{"formula": "an O vacancy with added F near the interface of Al2O3 on GaN(0001)", "case": "1.1 Å into the amorphous Al2O3 from interface 1, the Ga face, (0001), of GaN against Al2O3", "xc": "HSE06", "remark": "one site in one model; includes a wider rearrangement of the stack; not checked against measurements", "dissociation energy for release of a free F atom, defect charge q = +1 in both initial and final states [eV]": 6.39, "energy gain on capture of a neutral F atom from vacuum (Fermi level at the GaN conduction-band minimum, positive if exothermic) [eV]": 5.54}